{"formula": "tetragonal (P42/nmc) Hf0.5Zr0.5O2 with Sb on 12.5% of the cation sites and compensating vacancies on 3.12% of the O sites", "case": "stress-free, one quasi-random Hf14Zr14Sb4O62 cell", "xc": "r2SCAN+rVV10", "remark": "the tetragonal cell is distorted, and is tetragonal only on average", "ECN(Sb)": 4.1, "mean bond length at Sb sites [Å]": 2.099, "ECN(Hf)": 6.5, "mean bond length at Hf sites [Å]": 2.129, "ECN(Zr)": 6.5, "mean bond length at Zr sites [Å]": 2.144}